crystal; space group; case; theory; remark; result
hexagonal Sr3AlPO3; No. 194; -; DFT (PBEsol); -; formation energy from the elements -2.24 eV per atom
YNi2; Fd-3m; on the lattice of CmNi2; DFT (PBEsol); -; "DOS within ~0.2 eV of E_F 0.518 states/eV per atom; largest single-site spin moment (m_max) 0.000 μ_B"
rhombohedral Pb4SnSSe4; No. 160; -; HSE06 hybrid DFT; doubtful; electron band mass 0.14 mₑ
tetragonal MgZrRuRh; No. 99; -; PET-OMat-S (machine-learned potential); without LO-TO splitting; highest Γ-point phonon frequency 318 cm⁻¹